## GaAs (F-43m), Mn on Ga's site at the As core of the 30° Shockley partial, Burgers vector 1/6⟨112⟩, line along ⟨110⟩, glide plane (111), core structure: glide set, with its core atoms paired along the line, one defect per 16.0 Å of line
DFT (r2SCAN) results
remark: this method missed its lab check in Si; includes the potential of a charged line, which depends on the cell
defect–dislocation interaction energy at defect charge q = -1, with attraction counted as positive: 0.52 eV

## Cu (Fm-3m), Bi solute substituting for Cu at the edge dislocation with Burgers vector 1/2⟨110⟩, dislocation with b = 1/2⟨110⟩ lying along ⟨112⟩ in the (111) slip plane, defect–image distance 8.7 Å along the line
r2SCAN on PBEsol geometries results
remark: this method missed its lab check
defect–dislocation binding energy, positive for attraction: 0.74 eV

## Rh (Fm-3m), Al solute substituting for Rh at the edge dislocation with Burgers vector 1/2⟨110⟩, dislocation with b = 1/2⟨110⟩ lying along ⟨112⟩ in the (111) slip plane, defect–image distance 9.3 Å along the line
RPBE on PBEsol geometries results
remark: the same calculation in r2SCAN missed its lab check in other metals
defect–dislocation binding energy, positive for attraction: 0.25 eV

## Ge (Fd-3m), Ge vacancy at the Lomer edge dislocation, Burgers vector 1/2⟨110⟩, line along ⟨110⟩, glide plane (001), core structure: 5/7 ring, one defect per 16.1 Å of line
DFT (r2SCAN) results
remark: this method missed its lab check in Si; the crystal between the cell's cores is strongly sheared
defect–dislocation interaction energy at defect charge q = -1, with attraction counted as positive: 1.29 eV
defect–dislocation interaction energy at defect charge q = -2, with attraction counted as positive: 1.53 eV